Calculated properties

Within r2SCAN on HSE06 geometries, an Ir(Zn) center in OZn (charge +2, spin 1/2, about Cs symmetry, nucleus: O with 4 Zn at 1.93 to 1.98 Å, 4.87 Å from the atom with the most spin, mean of 2 alike) (remark: sensitive to the k-mesh; in a test radical the isotropic part was over 25% off the all-electron value) is found to have an isotropic ¹⁷O hyperfine coupling a of -1.23 MHz and an axial ¹⁷O hyperfine coupling b (A∥ = a + 2b) of -0.60 MHz.
Within r2SCAN on HSE06 geometries, F on O's site next to S on O's site in α-quartz SiO2 in P3221 (charge 0, spin 1/2, about C1 symmetry, nucleus: O with 2 Si at 1.61 to 1.62 Å, 1.62 Å from the atom with the most spin) (remark: this charge is never the stable one; in a test radical the isotropic part was over 25% off the all-electron value) is found to have an isotropic ¹⁷O hyperfine coupling a of -69.9 MHz and an axial ¹⁷O hyperfine coupling b (A∥ = a + 2b) of -10.9 MHz.